Relaxed structures from a DFT study of Al(C2H5)3Cl adsorbed on Al/Ru-terminated RuAl(110)

They can include metastable forms and reference structures, such as a clean host or a free molecule. Learned potentials proposed many of the starting structures, and made any amorphous part.

A slab (Al33C6ClH15Ru32), relaxed in rev-vdW-DF2 with the first 32 atoms held:
87
Lattice="10.3674 0 0 -3.4558 9.7744 0 0 0 27.5" pbc="T T F"
Ru 0.864 1.222 6
Al 3.456 1.222 6
Ru 6.048 1.222 6
Al 8.639 1.222 6
Al 0 3.665 6
Ru 2.592 3.665 6
Al 5.184 3.665 6
Ru 7.776 3.665 6
Ru -0.864 6.109 6
Al 1.728 6.109 6
Ru 4.32 6.109 6
Al 6.912 6.109 6
Al -1.728 8.553 6
Ru 0.864 8.553 6
Al 3.456 8.553 6
Ru 6.048 8.553 6
Al 0 0 8.116
Ru 2.592 0 8.116
Al 5.184 0 8.116
Ru 7.776 0 8.116
Ru -0.864 2.444 8.116
Al 1.728 2.444 8.116
Ru 4.32 2.444 8.116
Al 6.912 2.444 8.116
Al -1.728 4.887 8.116
Ru 0.864 4.887 8.116
Al 3.456 4.887 8.116
Ru 6.048 4.887 8.116
Ru -2.592 7.331 8.116
Al 0 7.331 8.116
Ru 2.592 7.331 8.116
Al 5.184 7.331 8.116
Ru 0.883 1.204 10.216
Al 3.477 1.247 10.22
Ru 6.049 1.218 10.215
Al 8.645 1.244 10.198
Al -0.011 3.649 10.214
Ru 2.582 3.658 10.203
Ru 7.749 3.686 10.217
Ru -0.85 6.101 10.212
Al 1.744 6.125 10.22
Ru 4.34 6.097 10.196
Al 6.927 6.129 10.232
Al -1.74 8.527 10.22
Al 3.439 8.535 10.223
Ru 0.849 8.561 10.221
Ru 6.042 8.57 10.201
Al 5.165 3.639 10.265
Ru 2.595 0.006 12.265
Ru 7.798 0.03 12.274
Ru 9.486 2.425 12.307
Al 1.7 2.454 12.329
Al 6.884 2.454 12.32
Al -1.704 4.877 12.323
Ru 0.866 4.887 12.288
Al 3.461 4.87 12.258
Ru 6.069 4.921 12.339
Al -0.012 7.334 12.34
Al 5.164 7.36 12.263
Al -3.441 9.766 12.344
Al 1.753 9.765 12.334
Ru 4.282 2.41 12.446
Ru -2.589 7.332 12.355
Ru 2.583 7.323 12.363
H 5.248 5.337 14.025
H 3.161 7.025 14.31
H 7.439 6.843 14.568
H 6.669 4.358 14.796
H 2.105 4.784 14.841
Cl 4.269 2.369 14.924
C 5.975 5.208 14.904
C 6.652 6.504 15.304
C 2.646 6.83 15.308
H 1.638 7.27 15.267
H 5.939 7.337 15.399
C 2.657 5.333 15.637
Al 4.423 4.441 16.001
H 3.241 7.441 16.008
H 7.176 6.397 16.268
H 2.052 5.173 16.55
H 6.291 2.32 17.423
H 7.111 3.881 17.573
C 4.934 3.988 17.858
C 6.288 3.27 17.98
H 4.136 3.372 18.309
H 4.949 4.922 18.451
H 6.551 3.035 19.024

A slab (Al33C6ClH15Ru32), relaxed in rev-vdW-DF2 with the first 32 atoms held:
87
Lattice="10.3674 0 0 -3.4558 9.7744 0 0 0 27.5" pbc="T T F"
Ru 0.864 1.222 6
Al 3.456 1.222 6
Ru 6.048 1.222 6
Al 8.639 1.222 6
Al 0 3.665 6
Ru 2.592 3.665 6
Al 5.184 3.665 6
Ru 7.776 3.665 6
Ru -0.864 6.109 6
Al 1.728 6.109 6
Ru 4.32 6.109 6
Al 6.912 6.109 6
Al -1.728 8.553 6
Ru 0.864 8.553 6
Al 3.456 8.553 6
Ru 6.048 8.553 6
Al 0 0 8.116
Ru 2.592 0 8.116
Al 5.184 0 8.116
Ru 7.776 0 8.116
Ru -0.864 2.444 8.116
Al 1.728 2.444 8.116
Ru 4.32 2.444 8.116
Al 6.912 2.444 8.116
Al -1.728 4.887 8.116
Ru 0.864 4.887 8.116
Al 3.456 4.887 8.116
Ru 6.048 4.887 8.116
Ru -2.592 7.331 8.116
Al 0 7.331 8.116
Ru 2.592 7.331 8.116
Al 5.184 7.331 8.116
Ru 0.868 1.218 10.205
Al 3.471 1.245 10.227
Ru 6.047 1.201 10.199
Al 8.653 1.228 10.199
Al -0.017 3.666 10.243
Ru 2.576 3.678 10.211
Ru 7.768 3.663 10.19
Ru -0.861 6.115 10.205
Al 1.72 6.119 10.219
Ru 4.331 6.095 10.219
Al 6.907 6.107 10.23
Al 3.454 8.533 10.203
Al -1.728 8.555 10.215
Ru 0.863 8.568 10.216
Ru 6.045 8.552 10.219
Al 5.161 3.645 10.258
Al 6.965 2.382 12.226
Al 0.035 0.009 12.347
Ru 2.624 0.013 12.3
Al 5.194 0.052 12.35
Al 1.814 2.422 12.271
Al 3.376 4.922 12.313
Al 8.549 4.913 12.284
Al -0.003 7.338 12.35
Ru -2.58 7.357 12.303
Ru 2.581 7.367 12.296
Ru 4.359 9.737 12.268
Ru -0.853 2.458 12.358
Ru 6.011 4.823 12.369
Ru 0.775 4.895 12.353
Al 5.198 7.274 12.365
Ru 4.356 2.545 12.571
H 6.272 4.299 14.116
Cl 0.341 3.364 14.317
C 5.539 3.372 14.303
H 7.277 2.006 14.596
Al 3.172 2.982 14.827
H 4.941 3.942 15.046
H 2.323 5.466 15.034
C 6.42 2.431 15.153
H 5.83 1.577 15.517
H 3.732 0.6 15.637
C 2.814 4.76 15.727
H 2.034 0.984 15.849
H 4.697 5.897 15.768
C 3.054 1.387 16.012
H 6.837 2.967 16.023
H 2.024 4.489 16.455
C 3.947 5.489 16.467
H 3.569 6.345 17.05
H 4.479 4.83 17.174
C 3.287 1.651 17.506
H 4.315 1.997 17.702
H 2.609 2.429 17.892
H 3.129 0.749 18.119

A slab (Al33C6ClH15Ru32), relaxed in rev-vdW-DF2 with the first 32 atoms held:
87
Lattice="10.3674 0 0 -3.4558 9.7744 0 0 0 27.5" pbc="T T F"
Ru 0.864 1.222 6
Al 3.456 1.222 6
Ru 6.048 1.222 6
Al 8.639 1.222 6
Al 0 3.665 6
Ru 2.592 3.665 6
Al 5.184 3.665 6
Ru 7.776 3.665 6
Ru -0.864 6.109 6
Al 1.728 6.109 6
Ru 4.32 6.109 6
Al 6.912 6.109 6
Al -1.728 8.553 6
Ru 0.864 8.553 6
Al 3.456 8.553 6
Ru 6.048 8.553 6
Al 0 0 8.116
Ru 2.592 0 8.116
Al 5.184 0 8.116
Ru 7.776 0 8.116
Ru -0.864 2.444 8.116
Al 1.728 2.444 8.116
Ru 4.32 2.444 8.116
Al 6.912 2.444 8.116
Al -1.728 4.887 8.116
Ru 0.864 4.887 8.116
Al 3.456 4.887 8.116
Ru 6.048 4.887 8.116
Ru -2.592 7.331 8.116
Al 0 7.331 8.116
Ru 2.592 7.331 8.116
Al 5.184 7.331 8.116
Ru 0.848 1.226 10.212
Al 3.453 1.216 10.228
Ru 6.037 1.232 10.214
Al 8.624 1.21 10.221
Al 0.011 3.688 10.223
Ru 2.584 3.656 10.198
Al 5.183 3.673 10.226
Ru 7.784 3.661 10.218
Ru -0.864 6.103 10.22
Ru 4.31 6.123 10.19
Al 6.906 6.096 10.221
Ru 0.883 8.538 10.217
Al -1.716 8.556 10.199
Al 3.465 8.572 10.227
Ru 6.06 8.556 10.202
Al 1.711 6.09 10.26
Al 3.433 4.898 12.234
Al 5.158 0.023 12.319
Ru 7.774 0.003 12.346
Al 10.352 0.007 12.345
Ru -0.851 2.448 12.276
Al 1.755 2.416 12.311
Al 6.934 2.436 12.329
Ru 4.333 2.456 12.341
Ru 6.037 4.879 12.336
Al 8.624 4.899 12.345
Ru -2.576 7.35 12.286
Al 0.02 7.304 12.326
Al 5.217 7.323 12.268
Ru 2.615 7.372 12.334
Ru -0.888 9.739 12.3
Ru 0.85 4.848 12.435
H 3.297 6.828 14.015
H 3.828 2.81 14.311
H 5.118 4.991 14.432
H 3.977 9.342 14.547
Cl 1.143 4.62 14.905
H 1.917 7.752 14.9
C 2.961 7.409 14.953
H 5.417 2.503 15.147
C 4.47 3.057 15.218
C 3.949 8.504 15.306
C 4.637 4.571 15.367
H 4.981 8.128 15.388
Al 2.996 5.618 15.919
H 3.886 2.611 16.042
H 5.388 4.77 16.158
H 3.687 8.982 16.264
C 2.582 5.581 17.854
H 1.615 6.086 18.024
H 2.426 4.534 18.171
H 3.829 7.291 18.456
H 4.649 5.728 18.593
C 3.676 6.231 18.718
H 3.437 6.201 19.794

A slab (Al33C6ClH15Ru32), relaxed in rev-vdW-DF2 with the first 32 atoms held:
87
Lattice="10.3674 0 0 -3.4558 9.7744 0 0 0 27.5" pbc="T T F"
Ru 0.864 1.222 6
Al 3.456 1.222 6
Ru 6.048 1.222 6
Al 8.639 1.222 6
Al 0 3.665 6
Ru 2.592 3.665 6
Al 5.184 3.665 6
Ru 7.776 3.665 6
Ru -0.864 6.109 6
Al 1.728 6.109 6
Ru 4.32 6.109 6
Al 6.912 6.109 6
Al -1.728 8.553 6
Ru 0.864 8.553 6
Al 3.456 8.553 6
Ru 6.048 8.553 6
Al 0 0 8.116
Ru 2.592 0 8.116
Al 5.184 0 8.116
Ru 7.776 0 8.116
Ru -0.864 2.444 8.116
Al 1.728 2.444 8.116
Ru 4.32 2.444 8.116
Al 6.912 2.444 8.116
Al -1.728 4.887 8.116
Ru 0.864 4.887 8.116
Al 3.456 4.887 8.116
Ru 6.048 4.887 8.116
Ru -2.592 7.331 8.116
Al 0 7.331 8.116
Ru 2.592 7.331 8.116
Al 5.184 7.331 8.116
Ru 0.867 1.224 10.21
Al 3.446 1.205 10.224
Ru 6.044 1.237 10.206
Al 8.636 1.216 10.25
Al 0.002 3.659 10.212
Ru 2.607 3.658 10.211
Al 5.188 3.678 10.242
Ru 7.775 3.662 10.205
Ru -0.866 6.124 10.213
Al 1.734 6.096 10.193
Ru 4.323 6.102 10.195
Al 6.917 6.112 10.241
Ru 0.856 8.535 10.219
Ru 6.052 8.542 10.207
Al 3.461 8.569 10.207
Al -1.724 8.56 10.26
Al -3.414 9.73 12.235
Al 1.675 2.448 12.325
Ru 4.268 2.432 12.305
Al 6.806 2.543 12.315
Al -1.658 4.841 12.276
Ru 0.903 4.901 12.282
Al 3.507 4.886 12.345
Al -0.049 7.325 12.333
Ru 2.577 7.308 12.267
Al 5.12 7.39 12.285
Al 1.756 9.76 12.272
Ru 7.787 0.022 12.383
Ru 9.498 2.405 12.364
Ru 6.088 4.979 12.381
Ru 2.631 0.043 12.479
Ru 7.718 7.237 12.551
H 6.283 5.129 14.189
Cl 8.102 1.618 14.265
C 7.026 6.061 14.297
H 4.274 2.177 14.418
Al -1.952 8.783 14.374
H 1.116 9.422 14.51
C 3.561 0.094 14.584
H -1.591 4.812 14.844
H 6.349 6.735 14.845
C 3.694 1.518 15.127
H 2.721 2.004 15.288
C 8.052 5.509 15.301
H -0.265 9.245 15.444
H -1.723 6.326 15.747
H 0.33 0.405 16.069
H 4.27 1.556 16.07
H 7.553 4.968 16.126
C -2.784 9.128 16.144
H 6.654 8.532 16.18
C -1.987 8.937 17.442
H -1.094 9.58 17.475
H -1.644 7.898 17.566
H -2.589 9.185 18.332

A slab (Al33C6ClH15Ru32), relaxed in rev-vdW-DF2 with the first 32 atoms held:
87
Lattice="10.3674 0 0 -3.4558 9.7744 0 0 0 27.5" pbc="T T F"
Ru 0.864 1.222 6
Al 3.456 1.222 6
Ru 6.048 1.222 6
Al 8.639 1.222 6
Al 0 3.665 6
Ru 2.592 3.665 6
Al 5.184 3.665 6
Ru 7.776 3.665 6
Ru -0.864 6.109 6
Al 1.728 6.109 6
Ru 4.32 6.109 6
Al 6.912 6.109 6
Al -1.728 8.553 6
Ru 0.864 8.553 6
Al 3.456 8.553 6
Ru 6.048 8.553 6
Al 0 0 8.116
Ru 2.592 0 8.116
Al 5.184 0 8.116
Ru 7.776 0 8.116
Ru -0.864 2.444 8.116
Al 1.728 2.444 8.116
Ru 4.32 2.444 8.116
Al 6.912 2.444 8.116
Al -1.728 4.887 8.116
Ru 0.864 4.887 8.116
Al 3.456 4.887 8.116
Ru 6.048 4.887 8.116
Ru -2.592 7.331 8.116
Al 0 7.331 8.116
Ru 2.592 7.331 8.116
Al 5.184 7.331 8.116
Ru 0.849 1.23 10.212
Al 3.439 1.201 10.231
Ru 6.027 1.234 10.196
Al 8.622 1.206 10.221
Ru 2.618 3.646 10.216
Al 0.01 3.682 10.214
Ru 7.785 3.673 10.203
Ru -0.884 6.127 10.216
Al 1.721 6.088 10.198
Ru 4.318 6.114 10.214
Al 6.889 6.084 10.22
Ru 0.869 8.536 10.201
Ru 6.061 8.544 10.221
Al -1.717 8.579 10.22
Al 3.472 8.571 10.223
Al 5.202 3.693 10.265
Ru 4.295 2.41 12.338
Ru 9.499 2.444 12.288
Al 1.701 2.455 12.321
Al 6.903 2.462 12.261
Al -1.702 4.878 12.33
Ru 0.88 4.906 12.307
Al 3.482 4.878 12.319
Al -0.016 7.34 12.344
Ru 2.568 7.302 12.273
Al 5.157 7.341 12.334
Ru 7.771 7.325 12.265
Al 1.746 9.747 12.263
Al -3.445 9.773 12.341
Ru 2.587 0 12.356
Ru 7.783 0.008 12.363
Ru 6.083 4.922 12.447
H 5.1 1.996 14.029
H 7.196 0.305 14.308
H 2.919 0.48 14.557
H 8.246 2.55 14.829
H 3.676 2.964 14.801
C 4.375 2.12 14.912
Cl 6.084 4.965 14.925
H 8.717 0.066 15.27
C 7.709 0.506 15.306
C 3.701 0.819 15.3
H 0.961 9.762 15.396
C 7.694 2.004 15.627
Al 5.927 2.892 16.002
H 3.656 9.673 16.007
H 3.168 0.919 16.261
H 8.301 2.168 16.539
C 5.48 3.347 17.875
H 4.511 3.879 17.887
H 6.715 5.146 18.105
H 5.3 2.404 18.426
H 7.517 3.661 18.635
C 6.546 4.179 18.605
H 6.267 4.399 19.649
